Simulation summary

crystal; space group; theory; Im(ñ) of the film at 193 nm; film n at 193 nm; thickness for OD 3 at 193 nm [nm]
Ti2SiAsTe2; P-4m2, #115; r2SCAN+rVV10, with independent particles; 2.07; 1.57; 52